DFT results

| Compound | Space group | Case | Method | Lowest zone-center optical phonon frequency (negative if imaginary) [cm-1] |
|---|---|---|---|---|
| ordered SnS₀.₅Te₀.₅ | P4/mmm | under 2 GPa | PBE | -106.5 |
| LaInTe₃ | P3m1 | - | r2SCAN+D3(BJ) | 24.37 |
| CrMnO₃ | R3̄ | - | MACE-MPA-0 (machine-learned potential) | 101.9 |
| WCo2Cu | P3m1 | - | EAM (force field) | 56.46 |
| SrPb₂Si₂ | P3̄m1 | - | PBEsol | 67.81 |
| MoSSe | P6̄m2 | [112̄0]–[11̄00] shear strain: +4.5% | SevenNet-0+D3(BJ) (machine-learned potential) | 18.03 |
| Ge3C | P3m1 | - | GFN1-xTB (tight binding) | 42.14 |
| Sc₂PbSnO₆ | Pmm2 | - | SevenNet-l3i5 (machine-learned potential) | -220.4 |